DFT results

With DFT-PBEsol, we obtain for Ta2W2CN3 in #35 a density of states within about 0.4 eV of the Fermi level of 0.238 states/eV per atom.

Calculations on a Zn-on-Al substitution (next to 7 Al and 7 Co) in Co7Al9 in #221 (1-in-18 replacement) with DFT-PBEsol yield a density of states within about 0.4 eV of the Fermi level of 0.549 states/eV per atom, a spin polarisation near the Fermi level of 7.47 %, a net spin moment of the cell of 1.992 μB and a largest spin moment on one atom of 0.206 μB.

With r2SCAN+rVV10, we obtain for VN in P63/mmc a density of states within about 0.4 eV of the Fermi level of 0.477 states/eV per atom.

With PBE+D3(BJ), we obtain for a neutral W vacancy in WTaSe3Te in P3m1 (24-atom cell) a density of states within about 0.4 eV of the Fermi level of 0.803 states/eV per atom.

Calculations on rock-salt YAs with rSCAN yield a density of states within about 0.4 eV of the Fermi level of 0.078 states/eV per atom.

With DFT-r2SCAN, we obtain for a W-on-Hf substitution in epsilon-HfH2 (1-in-16 replacement) a density of states within about 0.4 eV of the Fermi level of 0.240 states/eV per atom.

With r2SCAN+D3(BJ), we obtain for TaMoS3Te in #156 (remark: doubtful) a density of states within about 0.4 eV of the Fermi level of 0.366 states/eV per atom.

Calculations on a neutral native Mg interstitial in Mg4AlSb in #166 (24-atom simulation cell) with DFT-PBEsol (remark: doubtful) yield a density of states within about 0.4 eV of the Fermi level of 0.273 states/eV per atom.

Calculations on an As-on-Se substitution (site 3 of 3) in HfTiSSe3 in #156 (1-in-12 replacement) with r2SCAN+rVV10 yield a density of states within about 0.4 eV of the Fermi level of 0.177 states/eV per atom.

Calculations on a Sc-on-Zr substitution in ZrTa2C3 in #164 (1-in-4 replacement) with DFT-r2SCAN yield a density of states within about 0.4 eV of the Fermi level of 0.260 states/eV per atom.

With WC, we obtain for a Se-on-As substitution in In3AsSb2 in #164 (1-in-4 replacement) (remark: doubtful) a density of states within about 0.4 eV of the Fermi level of 0.455 states/eV per atom.

With DFT-r2SCAN, we obtain for a Cl-on-P substitution in MoP in #156 (1-in-18 replacement) a density of states within about 0.4 eV of the Fermi level of 0.400 states/eV per atom.

With r2SCAN+rVV10, we obtain for a neutral Zr vacancy in D022 ZrAl3 (36-atom simulation cell) a density of states within about 0.4 eV of the Fermi level of 0.348 states/eV per atom.

With DFT-PBE, we obtain for N substituting for C in Sc3PbC in P4/mmm (under -1.5% of biaxial strain in the (001) plane (on the ordered crystal's own axes), 25% N) a density of states within about 0.4 eV of the Fermi level of 0.523 states/eV per atom.

With DFT-r2SCAN, we obtain for TaMoN2 in #156 a density of states within about 0.4 eV of the Fermi level of 0.310 states/eV per atom.

With vdW-DF-cx, we obtain for NiAl2In in #10 a density of states within about 0.4 eV of the Fermi level of 0.353 states/eV per atom and an energy of mixing from NiAl3 and NiIn3 in the R-3m structure of 128.8 meV/atom.